Calculations on Ir2AsP3(100) surface [P21] with r2SCAN+rVV10 yield a specific surface energy of 1.6 J/m^2.